Computed values

[r2SCAN+rVV10] La6Sn3O2 in #139: surface energy γ of the lowest-energy face in its most stable termination = 0.66 J m-2, work function Φ for the most stable facet and termination = 2.88 eV
[r2SCAN meta-GGA] InSnO2 in #166: surface energy γ of the lowest-energy face in its most stable termination = 0.49 J m-2, work function Φ for the most stable facet and termination = 4.24 eV
[r2SCAN+rVV10] YMnSi in #129: surface energy γ of the lowest-energy face in its most stable termination = 1.22 J m-2, work function Φ for the most stable facet and termination = 2.81 eV
[r2SCAN+rVV10] NiAs-type ScTe in P63/mmc: surface energy γ of the lowest-energy face in its most stable termination = 0.60 J m-2, work function Φ for the most stable facet and termination = 3.83 eV
[r2SCAN meta-GGA] Pd6Si in #63: surface energy γ of the lowest-energy face in its most stable termination = 1.46 J m-2, work function Φ for the most stable facet and termination = 4.74 eV
[r2SCAN+rVV10] Y3C in Immm: surface energy γ of the lowest-energy face in its most stable termination = 0.98 J m-2, work function Φ for the most stable facet and termination = 3.03 eV
[r2SCAN+rVV10] Th5Os2 in #15: surface energy γ of the lowest-energy face in its most stable termination = 1.36 J m-2
[r2SCAN meta-GGA] Zr3ZnN in #63: surface energy γ of the lowest-energy face in its most stable termination = 1.80 J m-2, work function Φ for the most stable facet and termination = 3.71 eV
[r2SCAN+rVV10] GdZnGe in #194: surface energy γ of the lowest-energy face in its most stable termination = 1.36 J m-2
[r2SCAN+rVV10] Zr10In3Sb3 in #189: surface energy γ of the lowest-energy face in its most stable termination = 1.30 J m-2, work function Φ for the most stable facet and termination = 4.00 eV
[r2SCAN meta-GGA] HfTaAs in #62: surface energy γ of the lowest-energy face in its most stable termination = 1.61 J m-2
[r2SCAN meta-GGA] Hf2NbAl in #63: surface energy γ of the lowest-energy face in its most stable termination = 1.97 J m-2
[r2SCAN+rVV10] Pd2CuAl4 in #123: surface energy γ of the lowest-energy face in its most stable termination = 1.45 J m-2
[r2SCAN meta-GGA] ScHf4N4 in #87: surface energy γ of the lowest-energy face in its most stable termination = 1.67 J m-2, work function Φ for the most stable facet and termination = 2.78 eV
[r2SCAN meta-GGA] Sc2Zr in #12: surface energy γ of the lowest-energy face in its most stable termination = 1.22 J m-2
[r2SCAN meta-GGA] Zr6Ti12O in #166: surface energy γ of the lowest-energy face in its most stable termination = 1.93 J m-2, work function Φ for the most stable facet and termination = 3.84 eV
[r2SCAN meta-GGA] LaAgPb in #186: surface energy γ of the lowest-energy face in its most stable termination = 0.88 J m-2, work function Φ for the most stable facet and termination = 3.52 eV
[r2SCAN meta-GGA] ZrRhGe in #62: surface energy γ of the lowest-energy face in its most stable termination = 1.81 J m-2
[r2SCAN meta-GGA] Sr2RhC2 in P-3m1: surface energy γ of the lowest-energy face in its most stable termination = 0.53 J m-2, work function Φ for the most stable facet and termination = 2.83 eV
[r2SCAN meta-GGA] rocksalt ThC: surface energy γ of the lowest-energy face in its most stable termination = 0.90 J m-2
[r2SCAN meta-GGA] Sc2RuTl in #123: surface energy γ of the lowest-energy face in its most stable termination = 0.92 J m-2, work function Φ for the most stable facet and termination = 3.85 eV
[r2SCAN meta-GGA] Hf4GaC2 in #194: surface energy γ of the lowest-energy face in its most stable termination = 1.91 J m-2, work function Φ for the most stable facet and termination = 4.69 eV
[r2SCAN meta-GGA] Sc5GaS4 in #87: surface energy γ of the lowest-energy face in its most stable termination = 0.72 J m-2, work function Φ for the most stable facet and termination = 3.22 eV
[r2SCAN+rVV10] Y3GaC in #221: surface energy γ of the lowest-energy face in its most stable termination = 1.15 J m-2, work function Φ for the most stable facet and termination = 2.84 eV
[r2SCAN meta-GGA] Ni2Ge in P63/mmc: surface energy γ of the lowest-energy face in its most stable termination = 1.20 J m-2, work function Φ for the most stable facet and termination = 4.55 eV
[r2SCAN meta-GGA] Y4Mg3In in #229: surface energy γ of the lowest-energy face in its most stable termination = 1.03 J m-2
[r2SCAN meta-GGA] CaYCu4Si4 in #123: surface energy γ of the lowest-energy face in its most stable termination = 1.24 J m-2
[r2SCAN meta-GGA] La4S3I in P63/mmc: surface energy γ of the lowest-energy face in its most stable termination = 0.01 J m-2, work function Φ for the most stable facet and termination = 3.95 eV
[r2SCAN meta-GGA] ordered Hf0.5Zr0.5B2 in #47: surface energy γ of the lowest-energy face in its most stable termination = 3.01 J m-2, work function Φ for the most stable facet and termination = 4.16 eV
[r2SCAN meta-GGA] Sc6Sn2O in Fm-3m: surface energy γ of the lowest-energy face in its most stable termination = 0.92 J m-2, work function Φ for the most stable facet and termination = 3.46 eV
[r2SCAN meta-GGA] ZrMn3Pd12 in #123: surface energy γ of the lowest-energy face in its most stable termination = 1.45 J m-2, work function Φ for the most stable facet and termination = 4.54 eV
[r2SCAN meta-GGA] Sr3Cu2In3 in #63: surface energy γ of the lowest-energy face in its most stable termination = 0.44 J m-2, work function Φ for the most stable facet and termination = 2.30 eV